LDA on r2SCAN+rVV10 geometries run on iron on the lithium sublattice at the 180-degree (112̄0) domain wall in R3c-phase LiNbO₃, the Y wall, charge +2, defect at (0.25, 0.25, 0.25) of the non-polar parent's rhombohedral cell, one defect per 82 Å² of wall (remark: not checked against measurements; uncorrected for its images' field, which can attract the wall) finished: ΔE‡ of the domain-wall step through the defect, easier direction = 0.631 eV, harder-direction activation barrier for a domain-wall step across the defect = 0.678 eV, ΔE_barrier for the DW to pass the defect, overall, easier direction = 0.680 eV, overall energy barrier for the domain wall to pass the defect, harder direction = 0.711 eV
rev-vdW-DF2 run on substitutional Ge on the Si site 2.3 Å below the Mo/Si-terminated (110) surface of tetragonal MoSi₂ (remark: this method missed its lab check on pure metals) finished: reaction energy ΔE for host + Ge(s) → Ge-substituted host + Si(s) = 0.68 eV, seg. energy (ref. like site at depth 4.5 Å, negative favors this site) = 0.06 eV
PBEsol ΔSCF on r2SCAN+rVV10 geometries run on uncovered (111) face of iridium, surface Ir atom (bonded to 9 Ir, and to 2 C and Ir of the adsorbate; 0.3 Å above the adsorbate-free surface's top heavy atom) beside intact adsorbed (1,3-cyclohexadiene)(methylcyclopentadienyl)iridium, coverage 0.98 per nm² (remark: its lab check passed, but had no case like this; partly dissociated, with a bond stretched by over 18%) finished: Ir 4f7/2 binding energy (referenced to the Fermi level, calibrated to one measured line) = 60.60 eV, EB(Ir 4f7/2) − EB(substrate Ir 4f7/2) = -0.20 eV
RPBE run on the Lu adatom on Al/Lu-terminated L12 Al3Lu(100), ideal cut, lowest-energy termination (remark: not checked against measurements) finished: E_f^eff at 300 °C (relative to stoichiometric bulk) = 2.53 eV
r2SCAN+rVV10 run on bare Si(100) slab with p(2×2) buckled dimer rows, etch step (*Si)2(*SiI)SiI → the surface without it + SiI2(g) (SiI2 leaving, with its neighbour's I; once the site has reacted with 1 I2), 1.18 nm² cell (remark: this method missed its lab check on desorption; for the first to leave a perfect terrace) finished: overall reaction energy to the desorbed products = 5.69 eV, E_des of the gaseous product = 2.92 eV
RPBE//rev-vdW-DF2 run on reaction 2 Co(acac)2(g) + 9 Al(CH3)3(g) → Co2Al9(s) + 5/6 CH3CHCH2(g) + 21/2 C2H4(g) + 8 CO(g) + 31/2 CH4(g), acac: acetylacetonate (remark: this method missed its lab check, putting depositions too far uphill) finished: reaction energy (electronic) = 1.28 eV, ΔG_rxn (200 °C, each gas at 1 bar) = -13.29 eV, ΔG_rxn (300 °C, each gas at 1 bar) = -16.12 eV, ΔG_rxn (400 °C, each gas at 1 bar) = -18.88 eV
r2SCAN+rVV10 run on hydroxylated alpha-Al₂O₃ (0001) surface with 15.3 bridging OH groups per square nanometre, reaction O-H* + Zr(NEtMe)4 → O-Zr(NEtMe)3* + HNEtMe (first ligand exchange), 1.37 nm² cell finished: Bader net atomic charge on the reacting H atom, transition state = 0.55 e, Bader net atomic charge on the reacting Zr atom, transition state = 2.44 e, Bader net atomic charge on the reacting N atom, transition state = -1.18 e
RPBE ΔSCF on r2SCAN+rVV10 geometries run on uncovered (0001) face of cobalt, surface Co atom (bonded to 9 Co, and to O and C of the adsorbate; 0.1 Å above the adsorbate-free surface's top heavy atom; one of 2 alike) beside the adsorbed product of the step Ru(dmbd)(CO)3 → Ru(dmbd)(CO)2* + CO* (dmbd = 2,3-dimethylbutadiene), coverage 1.19 per nm² (remark: its lab check passed, but had no case like this; its calibration, in a metal, may not carry over; the product may have lower forms; about the mean of a spin-split line) finished: Co 2p3/2 binding energy (referenced to the Fermi level, calibrated to one measured line) = 778.20 eV
r2SCAN+rVV10 run on MoO₂Cl₂ adsorbed on the clean NiSi(010) surface, indexed in the Pnma setting with b shortest, coverage 0.89 per nm², intact (remark: the thin slab distorts; the surface is metastable, as it has a lower form) finished: largest Mo-O bond length change, adsorbed minus free molecule = 0.250 Å
scalar-relativistic PBE0 run on Na + Hf system (two neutral atoms in free space), lowest electronic state found, relative to the separate atoms (remark: not checked against measurements; lacks spin-orbit coupling, which matters here) finished: interatomic potential energy U(r) at r = 2.6 Å = 0.157 eV, interatomic potential energy U(r) at r = 2.8 Å = -0.131 eV
rev-vdW-DF2 run on Ti(CH3CH(CH3)O)3 adsorbed on Si-terminated C49-TiSi2(021) (axes a < c < b) finished: total net Bader charge summed over the adsorbate atoms = -0.42 e, adsorbate-induced work function change, one adsorbate per 1.9 nm² = -1.06 eV, highest harmonic vibrational frequency of the adsorbate = 3026 cm^-1
r2SCAN meta-GGA run on amorphous In-Ga oxide (In:Ga = 1:1), O atom (bonded to 1 In and 2 Ga at 1.82 to 2.09 Å), defect-free, quenched sample 4 (remark: such values missed their lab check; a learned potential made the glass) finished: C_Q(¹⁷O) = 5.29 MHz, electric-field-gradient (EFG) asymmetry η = 0.30